Q: What does transition-state theory on rev-vdW-DF2//r²SCAN+rVV10 give for the reaction C4H10O3P* → C4H10O2P* + O* at a full inhibitor layer of butylphosphonic acid (bound by BuPO3H2 → PC4H10O3* + ½ H2; 5.4 per nm²) on bare Co(0001) (1.47 nm² cell) (remark: r2SCAN+rVV10 missed its lab check on layers' densities and losses; with estimated vibrations)?
A: The Arrhenius activation energy of the forward reaction (250 °C) is 1.43 eV, the log10 of the rate constant of the forward reaction in s⁻¹ (250 °C) is -0.4 and the log10 of the forward rate per site in s⁻¹, ignoring the reverse reaction (250 °C) is -0.4.

Task: estimate the transition-state theory on r²SCAN+rVV10 result for the reaction O-H* + MoCl5 → O-MoCl4* + HCl on hydroxylated rutile SnO2(110), with 4.7 terminal OH and 4.7 bridging OH per nm² (1.29 nm² cell, gas at 10 Pa) (remark: this method missed its lab check on sticking probabilities; includes a surface proton's move; other bonds change too; sensitive to the slab's thickness; the saddle may be that of another motion).
Answer: log10 of the net rate per site in s⁻¹, ignoring competing reactions (150 °C) 3.8, log10 of the net rate per site in s⁻¹, ignoring competing reactions (250 °C) 4.1, log10 of the net rate per site in s⁻¹, ignoring competing reactions (350 °C) 4.1 and log10 of the net rate per site in s⁻¹, ignoring competing reactions (450 °C) 4.1